First-principles data

r²SCAN run on an extra Ca atom in amorphous LaAlO3, charge +2, mean over cells' lowest sites (remark: this method missed its lab check; a learned potential made the glass) finished: distance from Ca to its nearest atom = 2.26 Å